When hafnium tantalum germanide (HfTa₂Ge₂) (P4/mbm) is calculated with DFT-LDA, the density of states within about 0.2 eV of the Fermi energy is 0.274 states/eV per atom.